Simulation summary

- InGeF$_7$ [P2$_1$]: r2SCAN shifted to the HSE06 gap static refractive index n(0) 1.49, high-frequency dielectric constant ε$_∞$ 2.21, index of refraction n for 589 nm light 1.49, static electronic birefringence 0.013, birefringence at 589 nm 0.014, Abbe coefficient 79
- Zn$_2$CeRbCl$_8$ [R-3]: r2SCAN+U shifted to the HSE06 gap static refractive index n(0) 1.63, high-frequency dielectric constant ε$_∞$ 2.67, index of refraction n for 589 nm light 1.65, static electronic birefringence 0.013, birefringence at 589 nm 0.014, Abbe coefficient 58
- iron(II) titanate [Cc]: r2SCAN+U shifted to the HSE06 gap static refractive index n(0) 2.37, high-frequency dielectric constant ε$_∞$ 5.63, index of refraction n for 589 nm light 2.63, static electronic birefringence 0.173, birefringence at 589 nm 0.337, energy at which direct absorption first reaches 1 per micrometre 2.32 eV [measured: FeTiO3 (ilmenite, R-3): refractive index 2.7 (at 589 nm, in the basal plane)]
- C12H16N2O4 [P-1]: r2SCAN+rVV10 shifted to the HSE06 gap static refractive index n(0) 1.80, high-frequency dielectric constant ε$_∞$ 3.24, index of refraction n for 589 nm light 1.92, static electronic birefringence 0.464, birefringence at 589 nm 0.567, energy at which direct absorption first reaches 1 per micrometre 2.68 eV
- Rb2LiGaBi2 [Ibam]: r2SCAN+rVV10 shifted to the HSE06 gap static refractive index n(0) 3.20, high-frequency dielectric constant ε$_∞$ 10.2, index of refraction n for 589 nm light 4.17, static electronic birefringence 0.397, birefringence at 589 nm 1.304, energy at which direct absorption first reaches 1 per micrometre 1.11 eV
- Cl5 In2 Pr1 [Pnma]: r2SCAN+rVV10 shifted to the HSE06 gap static refractive index n(0) 2.11, high-frequency dielectric constant ε$_∞$ 4.47, index of refraction n for 589 nm light 2.21, static electronic birefringence 0.034, birefringence at 589 nm 0.038, Abbe coefficient 15
- AcIF$_2$ [P-3m1]: r2SCAN+rVV10 shifted to the HSE06 gap static refractive index n(0) 1.89, high-frequency dielectric constant ε$_∞$ 3.57, index of refraction n for 589 nm light 1.93, static electronic birefringence 0.018, birefringence at 589 nm 0.017, Abbe coefficient 32
- MgInUCl6 [P-31c]: r2SCAN+U shifted to the HSE06 gap static refractive index n(0) 1.80, high-frequency dielectric constant ε$_∞$ 3.25, index of refraction n for 589 nm light 1.86, static electronic birefringence 0.018, birefringence at 589 nm 0.022, Abbe coefficient 16
- CaB$_2$S$_4$ [Cccm]: r2SCAN shifted to the HSE06 gap static refractive index n(0) 2.23, high-frequency dielectric constant ε$_∞$ 4.99, index of refraction n for 589 nm light 2.30, static electronic birefringence 0.156, birefringence at 589 nm 0.173, Abbe coefficient 26
- C$_{26}$H$_{28}$O$_4$ [P-1]: r2SCAN+rVV10 shifted to the HSE06 gap static refractive index n(0) 1.84, high-frequency dielectric constant ε$_∞$ 3.40, index of refraction n for 589 nm light 1.95, static electronic birefringence 0.612, birefringence at 589 nm 0.826, energy at which direct absorption first reaches 1 per micrometre 3.46 eV
- K3CdPu2O9 [P-3m1]: r2SCAN shifted to the HSE06 gap static refractive index n(0) 2.22, high-frequency dielectric constant ε$_∞$ 4.92, index of refraction n for 589 nm light 2.37, static electronic birefringence 0.031, birefringence at 589 nm 0.039, energy at which direct absorption first reaches 1 per micrometre 2.49 eV
- ordered Cs$_{1.5}$Na$_{0.5}$Re$_3$C$_3$N$_3$Se$_4$ [Pmn2$_1$]: r2SCAN shifted to the HSE06 gap static refractive index n(0) 2.35, high-frequency dielectric constant ε$_∞$ 5.54, index of refraction n for 589 nm light 2.52, static electronic birefringence 0.011, birefringence at 589 nm 0.012, Abbe coefficient 10